Simulation summary

reaction Ru(CH2CHCHCH2)(PhEt)(g) + 11/2 O2(g) → Ru(s) + PhEt(g) + 4 CO2(g) + 3 H2O(g), PhEt: ethylbenzene by optB88-vdW//rev-vdW-DF2 (remark: this method missed its lab check, putting depositions too far uphill) -> reaction energy (electronic) -24.36 eV, free energy change of the reaction at 200 °C, 1 bar of each gas -25.22 eV, free energy change of the reaction at 300 °C, 1 bar of each gas -25.43 eV, free energy change of the reaction at 400 °C, 1 bar of each gas -25.64 eV
reaction Rh(hfac)(CO)2(g) + 5/2 chd(g) → Rh(s) + 5/2 C6H6(g) + 2 CF3CHO(g) + 2 CO(g) + CH4(g), chd: 1,3-cyclohexadiene, hfac: hexafluoroacetylacetonate by r²SCAN+rVV10//rev-vdW-DF2 (remark: this method missed its lab check, putting depositions too far uphill) -> reaction energy (electronic) 0.75 eV, free energy change of the reaction at 200 °C, 1 bar of each gas -2.48 eV, free energy change of the reaction at 300 °C, 1 bar of each gas -3.08 eV, free energy change of the reaction at 400 °C, 1 bar of each gas -3.68 eV
reaction Ta(CH3)3Cl2(g) + Si2Cl6(g) + 11/2 H2(g) → TaSi2(s) + 3 CH4(g) + 8 HCl(g) by r²SCAN+rVV10//rev-vdW-DF2 (remark: this method missed its lab check, putting depositions too far uphill) -> reaction energy (electronic) 2.33 eV, free energy change of the reaction at 200 °C, 1 bar of each gas 0.38 eV, free energy change of the reaction at 300 °C, 1 bar of each gas -0.07 eV, free energy change of the reaction at 400 °C, 1 bar of each gas -0.50 eV
reaction Ir(MeCp)(chd)(g) + 12 NH3(g) → Ir(s) + 12 HCN(g) + 39/2 H2(g), chd: 1,3-cyclohexadiene by rev-vdW-DF2 (remark: this method missed its lab check, putting depositions too far uphill) -> reaction energy (electronic) 24.95 eV, free energy change of the reaction at 200 °C, 1 bar of each gas 8.49 eV, free energy change of the reaction at 300 °C, 1 bar of each gas 6.00 eV, free energy change of the reaction at 400 °C, 1 bar of each gas 3.45 eV
reaction 3/2 [RhCl3]2(g) + 7 SiH4(g) → Rh3Si4(s) + 3 SiHCl3(g) + 25/2 H2(g) by r²SCAN+rVV10//rev-vdW-DF2 (remark: this method missed its lab check, putting depositions too far uphill) -> reaction energy (electronic) -18.38 eV, free energy change of the reaction at 200 °C, 1 bar of each gas -21.82 eV, free energy change of the reaction at 300 °C, 1 bar of each gas -22.45 eV, free energy change of the reaction at 400 °C, 1 bar of each gas -23.12 eV
the reaction MoO2(acac)2(g) + 1/3 HCOOH(g) → Mo(s) + 11/3 CH3CHO(g) + 3 CO(g), acac: acetylacetonate by r²SCAN+rVV10//rev-vdW-DF2 (remark: this method missed its lab check, putting depositions too far uphill) -> reaction energy (electronic) 7.21 eV, free energy change of the reaction at 200 °C, 1 bar of each gas 2.48 eV, free energy change of the reaction at 300 °C, 1 bar of each gas 1.59 eV, free energy change of the reaction at 400 °C, 1 bar of each gas 0.72 eV
reaction Rh(C2H4)2Cp(g) + AlCl3(g) + 2 H2(g) → RhAl(s) + CpH(g) + 2 C2H4(g) + 3 HCl(g) by optB88-vdW//rev-vdW-DF2 (remark: this method missed its lab check, putting depositions too far uphill) -> reaction energy (electronic) 1.38 eV, free energy change of the reaction at 200 °C, 1 bar of each gas -0.13 eV, free energy change of the reaction at 300 °C, 1 bar of each gas -0.45 eV, free energy change of the reaction at 400 °C, 1 bar of each gas -0.75 eV
reaction MoCl5(g) + 13/2 SiHCl3(g) → MoSi2(s) + 9/2 SiCl4(g) + 13/2 HCl(g) by r²SCAN+rVV10//rev-vdW-DF2 (remark: this method missed its lab check, putting depositions too far uphill) -> reaction energy (electronic) 0.47 eV, free energy change of the reaction at 200 °C, 1 bar of each gas -1.25 eV, free energy change of the reaction at 300 °C, 1 bar of each gas -1.59 eV, free energy change of the reaction at 400 °C, 1 bar of each gas -1.92 eV
reaction Ru(Me-amd)2(CO)2(g) + SiH3CH3(g) → RuSi(s) + 2 CH3NCCH2(g) + 2 HCN(g) + 2 CO(g) + 4 H2(g) + CH4(g), Me-amd: N,N'-dimethylacetamidinate by r²SCAN+rVV10//rev-vdW-DF2 (remark: this method missed its lab check, putting depositions too far uphill) -> reaction energy (electronic) 8.01 eV, free energy change of the reaction at 200 °C, 1 bar of each gas 0.95 eV, free energy change of the reaction at 300 °C, 1 bar of each gas -0.30 eV, free energy change of the reaction at 400 °C, 1 bar of each gas -1.55 eV
reaction 3 Al(CH3CH(CH2)CH3)3(g) + Ir(CH2CHCH2)(CO)3(g) → IrAl3(s) + 9 CH3C(CH2)CH3(g) + 3/2 C2H2(g) + 3 CO(g) + 11/2 H2(g) by rev-vdW-DF2 (remark: this method missed its lab check, putting depositions too far uphill) -> reaction energy (electronic) 8.93 eV, free energy change of the reaction at 200 °C, 1 bar of each gas -3.15 eV, free energy change of the reaction at 300 °C, 1 bar of each gas -5.30 eV, free energy change of the reaction at 400 °C, 1 bar of each gas -7.46 eV
reaction Ir(Me-amd)(CO)2(g) → Ir(s) + 11/4 C(s) + CO2(g) + N2(g) + 9/4 CH4(g), Me-amd: N,N'-dimethylacetamidinate by r²SCAN+rVV10//rev-vdW-DF2 (remark: this method missed its lab check, putting depositions too far uphill) -> reaction energy (electronic) -2.84 eV, free energy change of the reaction at 200 °C, 1 bar of each gas -4.79 eV, free energy change of the reaction at 300 °C, 1 bar of each gas -5.15 eV, free energy change of the reaction at 400 °C, 1 bar of each gas -5.50 eV
reaction 12 Al3Ti(s) + [Al(N(CH3)2)3]2(g) → 6 AlN(s) + 12 TiC(s) + 32 Al(s) + 18 H2(g) by rev-vdW-DF2 (remark: this method missed its lab check, putting depositions too far uphill) -> reaction energy (electronic) -12.85 eV, free energy change of the reaction at 200 °C, 1 bar of each gas -26.69 eV, free energy change of the reaction at 300 °C, 1 bar of each gas -28.69 eV, free energy change of the reaction at 400 °C, 1 bar of each gas -30.73 eV
the reaction 11 Al3Ti(s) + Ti(C6H6)2(g) → 12 TiC(s) + 33 Al(s) + 6 H2(g) by r²SCAN+rVV10//rev-vdW-DF2 (remark: this method missed its lab check, putting depositions too far uphill) -> reaction energy (electronic) -5.53 eV, free energy change of the reaction at 200 °C, 1 bar of each gas -10.39 eV, free energy change of the reaction at 300 °C, 1 bar of each gas -11.07 eV, free energy change of the reaction at 400 °C, 1 bar of each gas -11.76 eV
reaction 2 RuCp2(g) + 3 SiH4(g) → Ru2Si3(s) + 10 C2H2(g) + 6 H2(g) by optB88-vdW//rev-vdW-DF2 (remark: this method missed its lab check, putting depositions too far uphill) -> reaction energy (electronic) 17.23 eV, free energy change of the reaction at 200 °C, 1 bar of each gas 8.05 eV, free energy change of the reaction at 300 °C, 1 bar of each gas 6.35 eV, free energy change of the reaction at 400 °C, 1 bar of each gas 4.63 eV
reaction Sc(acac)3(g) + 6 Al(CH3)3(g) → Al3Sc(s) + 3 Al(acac)(CH3)2(g) + 4 CH3CCH(g) + 10 H2(g), acac: acetylacetonate by r²SCAN+rVV10//rev-vdW-DF2 (remark: this method missed its lab check, putting depositions too far uphill) -> reaction energy (electronic) 10.44 eV, free energy change of the reaction at 200 °C, 1 bar of each gas 4.04 eV, free energy change of the reaction at 300 °C, 1 bar of each gas 3.04 eV, free energy change of the reaction at 400 °C, 1 bar of each gas 2.03 eV
the reaction 3 IrCp(CO)2(g) + 5/2 SiH2Cl2(g) → Ir3Si(s) + 3 CpH(g) + 3/2 SiCl2(g) + 6 CO(g) + 2 HCl(g) by r²SCAN+rVV10//rev-vdW-DF2 (remark: this method missed its lab check, putting depositions too far uphill) -> reaction energy (electronic) 6.38 eV, free energy change of the reaction at 200 °C, 1 bar of each gas 1.30 eV, free energy change of the reaction at 300 °C, 1 bar of each gas 0.31 eV, free energy change of the reaction at 400 °C, 1 bar of each gas -0.66 eV
reaction Ni(EtCp)2(g) + 2 SiH3N(CH3)2(g) → NiSi2(s) + 2 cyclo[C(CCH2)CHCHCHCH](g) + 2 CH3NCH2(g) + 7 H2(g) by r²SCAN+rVV10//rev-vdW-DF2 (remark: this method missed its lab check, putting depositions too far uphill) -> reaction energy (electronic) 8.04 eV, free energy change of the reaction at 200 °C, 1 bar of each gas 1.88 eV, free energy change of the reaction at 300 °C, 1 bar of each gas 0.85 eV, free energy change of the reaction at 400 °C, 1 bar of each gas -0.19 eV
reaction 6 Al(CH3CH(CH2)CH3)3(g) + Ru(CO)4(g) → RuAl6(s) + 9 CH3CH(CH3)CH3(g) + 9 CH3C(CH2)CH3(g) + 4 CO(g) by optB88-vdW//rev-vdW-DF2 (remark: this method missed its lab check, putting depositions too far uphill) -> reaction energy (electronic) 0.67 eV, free energy change of the reaction at 200 °C, 1 bar of each gas -10.49 eV, free energy change of the reaction at 300 °C, 1 bar of each gas -12.67 eV, free energy change of the reaction at 400 °C, 1 bar of each gas -14.81 eV
reaction Co(CH2CHCH2)(CO)3(g) + 2/3 Si3H8(g) → CoSi2(s) + 1/2 C2H4(g) + C2H2(g) + 3 CO(g) + 19/6 H2(g) by RPBE//rev-vdW-DF2 (remark: this method missed its lab check, putting depositions too far uphill) -> reaction energy (electronic) 2.89 eV, free energy change of the reaction at 200 °C, 1 bar of each gas -1.17 eV, free energy change of the reaction at 300 °C, 1 bar of each gas -1.91 eV, free energy change of the reaction at 400 °C, 1 bar of each gas -2.66 eV
reaction RhCp(CO)2(g) → Rh(s) + 19/4 C(s) + CO2(g) + 5/4 CH4(g) by rev-vdW-DF2 (remark: this method missed its lab check, putting depositions too far uphill) -> reaction energy (electronic) -3.49 eV, free energy change of the reaction at 200 °C, 1 bar of each gas -3.92 eV, free energy change of the reaction at 300 °C, 1 bar of each gas -4.01 eV, free energy change of the reaction at 400 °C, 1 bar of each gas -4.08 eV
reaction 1/3 Rh(s) + HI(g) → 1/3 RhI3(s) + 1/2 H2(g) by r²SCAN+rVV10//rev-vdW-DF2 (remark: not checked against measurements) -> reaction energy (electronic) -0.83 eV, free energy change of the reaction at 200 °C, 1 bar of each gas -0.35 eV, free energy change of the reaction at 300 °C, 1 bar of each gas -0.25 eV, free energy change of the reaction at 400 °C, 1 bar of each gas -0.16 eV
reaction NbI5(g) + 2 SiCl4(g) + 13/2 H2(g) → NbSi2(s) + 8 HCl(g) + 5 HI(g) by rev-vdW-DF2 (remark: this method missed its lab check, putting depositions too far uphill) -> reaction energy (electronic) 7.57 eV, free energy change of the reaction at 200 °C, 1 bar of each gas 4.74 eV, free energy change of the reaction at 300 °C, 1 bar of each gas 4.18 eV, free energy change of the reaction at 400 °C, 1 bar of each gas 3.63 eV
reaction Cu(s) + Zn(C2H5)2(g) → CuZn(s) + 3/2 C(s) + 5/2 CH4(g) by RPBE//rev-vdW-DF2 (remark: this method missed its lab check, putting depositions too far uphill) -> reaction energy (electronic) -2.02 eV, free energy change of the reaction at 200 °C, 1 bar of each gas -2.81 eV, free energy change of the reaction at 300 °C, 1 bar of each gas -2.95 eV, free energy change of the reaction at 400 °C, 1 bar of each gas -3.09 eV
reaction 4 TaSi2(s) + Ta((CH3)3CN)(N(CH3)2)3(g) → Si3N4(s) + 5 SiC(s) + 5 TaC(s) + 27/2 H2(g) by rev-vdW-DF2 (remark: this method missed its lab check, putting depositions too far uphill) -> reaction energy (electronic) -6.76 eV, free energy change of the reaction at 200 °C, 1 bar of each gas -16.00 eV, free energy change of the reaction at 300 °C, 1 bar of each gas -17.31 eV, free energy change of the reaction at 400 °C, 1 bar of each gas -18.64 eV